crystal; symmetry; case; theory; ΔE_sub [eV]
B2 CoFe; Pm3̄m; Ge substitutional on Fe (Ge_{Fe}), on 1 of 16 sublattice sites; DFT (r2SCAN); 0.12
AgCu2; P-3m1; Cd substituting for Ag, 1 in 9; PET-MAD-S 1.6 (machine-learned potential); -0.02